DFT results

Task: estimate the HISS result for near-interface oxygen vacancy in a-HfO2/a-SiO2 (5.5 Å into the a-SiO2 from interface 1) (remark: one site in one model; the same calculation in HSE06 missed its lab check).
Answer: trap energy ET − EV for the +2/0 transition, with respect to the a-HfO2 valence band 1.93 eV